Simulation summary

r²SCAN+rVV10 gives an m-ZrO$_{2}$ (001) slab in vacuum (P21/c, 3 cation layers) (clean surface) (remark: not checked against measurements; it may have no barrier to the lower form; only metastable) a mean bond length of O bound to 2 cations (at the face with the lower vacuum level) of 1.99 Å, a mean Bader charge of O bound to 2 cations (at the face with the lower vacuum level) of -1.23 e, a mean bond length of O bound to 3 cations (at the face with the lower vacuum level) of 2.15 Å, a mean Bader charge of O bound to 3 cations (at the face with the lower vacuum level) of -1.35 e, a mean bond length of O bound to 4 cations (at the face with the lower vacuum level) of 2.23 Å and a mean Bader charge of O bound to 4 cations (at the face with the lower vacuum level) of -1.37 e.

ωB97M-V//PBE0-D3(BJ) gives the gas-phase reaction Pb(NMe2)4 → PbH(NMe2)3 + MeN=CH2 (remark: not checked against measurements; spin-contaminated) an activation enthalpy at 298 K (one step) of 161.8 kJ/mol, a Gibbs energy of activation at 298 K and 1 bar (one step) of 152 kJ/mol, a Gibbs energy of activation at 500 K and 1 bar (one step) of 145 kJ/mol and a Gibbs energy of activation at 700 K and 1 bar (one step) of 139 kJ/mol.

r²SCAN+rVV10 predicts that one Ne atom in Si$_{27}$C$_{18}$O$_{45}$H$_{54}$ model of organosilicate glass (SiCOH) with a methyl-to-silicon ratio of 2:3 (solute at rest in its lowest-energy site in one amorphous cell, centred 2.87 Å from the nearest atom of the solute-free host, minimum solute–host separation r(Ne–H) = 2.90 Å) (remark: the glass is a bond-switching model) has a Bader charge of Ne of -0.01 e, a largest displacement of an atom of the glass of 0.13 Å and a strain energy of the glass of 0.00 eV.

HSE06 on r²SCAN geometries predicts that an O atom (bonded to 2 In and 1 Ga; 3.54 Å from the defect) at interstitial H (charge -1; as a hydroxyl; nearest metals In at 2.4 Å, Zn at 2.5 Å, In at 2.6 Å, Zn at 2.6 Å and Ga at 3.5 Å) in amorphous InGaZnO_x (In/Ga/Zn molar ratio 1/1/4) (remark: such values missed their lab check; a learned potential made the glass; it may ionize in a larger cell; metals trap two of the electrons, and in HSE06 such forms are almost never as stable as charge +1) has a quadrupole coupling C_Q of ¹⁷O of 4.54 MHz.

harmonic transition-state theory on optB88-vdW//rev-vdW-DF2 gives SiSiSi* → Si$_{2}$* + Si* on Ir(211) (remark: the same calculation in rev-vdW-DF2 missed its lab check on barriers; the barrier may be too low, as DFT didn't follow the whole path) a log10 of the backward rate constant in s⁻¹ (300 °C, per site at unit coverages) of 12.9.

r²SCAN-D4/SMD//B3LYP-D4 predicts that the aqueous cleavage of the Si-N bond of SiF-NH at a corner of the cage Si4(NH)6, whose other corners bear H (a cluster model of silicon nitride) by acid hydrolysis with H3O⁺ (3 extra explicit H2O, [etchant] = 1 M, associative pathway) (remark: this method missed its lab check) has a Gibbs energy of the reactant complex relative to the separated reactants (25 °C) of -0.7 kJ/mol, a Gibbs energy of the first transition state relative to the separated reactants (Si-O forms, 25 °C) of 12.5 kJ/mol, a Gibbs energy of the intermediate relative to the separated reactants (adduct, 25 °C) of -24.6 kJ/mol, a Gibbs energy of the second transition state relative to the separated reactants (Si-N breaks and 3 H transfers, 25 °C) of -24.4 kJ/mol and a Gibbs energy of the product complex relative to the separated reactants (25 °C) of -132.2 kJ/mol.

r²SCAN ΔSCF on r²SCAN+rVV10 geometries gives a Zr atom (in C4H14N3Zr; bonded to 3 N, and to 2 O of the surface) of the adsorbed product of the step O-Zr(NMe2)3* + NH3 → O-Zr(NH2)(NMe2)2* + HNMe2 (earlier: Zr(NMe2)4 binds at O-H and loses NMe2 as HNMe2) on α-cristobalite SiO2(101) with 4.9 single silanols per nm² (coverage 0.61 per nm²) (remark: not checked against measurements; the product may have lower forms; less sure for a transition metal in a compound) a core-level Zr 3d5/2 binding-energy shift (relative to Zr bonded to 4 N in gaseous Zr(NMe2)4) of 1.03 eV, an initial-state part of the Zr 3d5/2 shift (relative to Zr bonded to 4 N in gaseous Zr(NMe2)4) of 1.30 eV and a final-state (screening) part of the Zr 3d5/2 shift (relative to Zr bonded to 4 N in gaseous Zr(NMe2)4) of -0.27 eV.

ωB97M-V/SMD//B3LYP-D4 gives the aqueous cleavage of the Si-F bond of Si(OSiH3)3-F (a cluster model of fluorinated SiO2) by NH3 (3 extra explicit H2O, [etchant] = 1 M, associative pathway) (remark: this method missed its lab check) a Gibbs energy of the reactant complex relative to the separated reactants (25 °C) of 34.2 kJ/mol, a Gibbs energy of the first transition state relative to the separated reactants (Si-N forms, 25 °C) of 55.0 kJ/mol, a Gibbs energy of the intermediate relative to the separated reactants (adduct, 25 °C) of 27.9 kJ/mol, a Gibbs energy of the second transition state relative to the separated reactants (Si-F breaks, 25 °C) of 88.9 kJ/mol and a Gibbs energy of the product complex relative to the separated reactants (25 °C) of 66.4 kJ/mol.

r2SCAN meta-GGA gives Ti replacing In, plus added H, near the interface of an amorphous HfO$_{2}$ layer on amorphous In$_{2}$O$_{3}$ (d$_{int}$ = 3.0 Å (in a-In$_{2}$O$_{3}$, from interface #1)) (remark: one site in one model; the glass itself may hold the carrier; the same calculation in HSE06 missed its lab check) a transition level above valence band of amorphous In2O3 (+4/+2) of 0.45 eV.

rev-vdW-DF2 gives adsorbed BH on Ru(10$\bar{1}$5) (remark: this method missed its lab check) a formation energy (against BH3(g) and H2(g)) of -2.27 eV.

LAK on r²SCAN geometries gives a Ga atom (bonded to 4 O; 2.99 Å from the defect) at interstitial H (charge +1; as a hydroxyl; nearest metals In at 2.4 Å, In at 2.8 Å, In at 2.8 Å, In at 2.9 Å and Ga at 3.0 Å) in amorphous In-Ga-Zn oxide (In:Ga:Zn = 4:1:1) (remark: such values missed their lab check; a learned potential made the glass) a quadrupole coupling C_Q of ⁷¹Ga of -18.1 MHz.

ωB97M-V//PBE0-D3(BJ) gives the gas-phase reaction MoOF3 + NH3 → MoOF2(NH2) + HF (remark: not checked against measurements; the saddle lies below the separated products; the barrier from the reactants' complex may be much higher) an activation enthalpy at 298 K (one step, from separated reactants) of 17.5 kJ/mol, a Gibbs energy of activation at 298 K and 1 bar (one step, from separated reactants) of 63 kJ/mol, a Gibbs energy of activation at 500 K and 1 bar (one step, from separated reactants) of 94 kJ/mol and a Gibbs energy of activation at 700 K and 1 bar (one step, from separated reactants) of 124 kJ/mol.

HSE06 ΔSCF on r²SCAN+rVV10 geometries gives a C atom (in C2H6Al; bonded to 3 H and Al, and to Al of the surface) of reacted AlMe2Cl (split into C2H6Al (on Al and F) and Cl (on Al)) on (0001)-oriented AlN with three-quarters of a monolayer of fluorine atoms, referenced to the topmost aluminum layer (at a coverage of 1.00/nm²) (remark: its lab check passed, but had no case like this; the slab has an unscreened polarization field; the slab's own field lowers the top's lines by roughly 0.55 eV against the substrate's; other products may be lower) a core-level C 1s binding energy (from the vacuum level of the adsorbate-free surface, calibrated to one measured line) of 290.48 eV.

HSE06 on r²SCAN geometries predicts that an O atom (bonded to 3 In and 1 Ga; 3.42 Å from the defect) at an O vacancy holding one H (charge +1; as H on metal; the missing O was bonded to 2 In, 1 Ga and 1 Zn; nearest metals In at 2.1 Å, Zn at 2.2 Å, Ga at 2.2 Å, In at 2.8 Å and Ga at 3.3 Å) in amorphous InGaZnO4 (cooled at 3 K/ps) (remark: such values missed their lab check; a learned potential made the glass; includes a lasting rearrangement of the glass) has a quadrupole coupling C_Q of ¹⁷O of -2.76 MHz.

r2SCAN meta-GGA predicts that an O atom (bonded to 1 In, 1 Ga and 2 Zn; 3.54 Å from the defect) at an O vacancy holding one H (charge -1; as H on metal; the missing O was bonded to 2 In and 2 Zn; nearest metals Zn at 1.9 Å, In at 2.1 Å, In at 2.1 Å, Zn at 2.5 Å and In at 3.2 Å) in amorphous InGaZnO_x (In/Ga/Zn molar ratio 5/1/6) (remark: not checked against measurements; a learned potential made the glass; it may ionize in a larger cell; metals trap two of the electrons, and in HSE06 such forms are almost never as stable as charge +1; without the cell's charged background, about 0.2 eV higher per unit of positive charge; with the core hole its sign may differ) has an initial-state O 1s binding-energy shift (relative to its element's mean in the defect-free film) of 0.13 eV and an initial-state O 1s binding-energy shift (relative to the same atom without the defect) of -0.01 eV.

CCSD(T)//PBE0-D3(BJ) predicts that the gas-phase reaction Y(MeCp)3 + HF → Y(MeCp)2F + MeCpH (remark: not checked against measurements) has a reaction enthalpy at 298 K of -39.4 kJ/mol.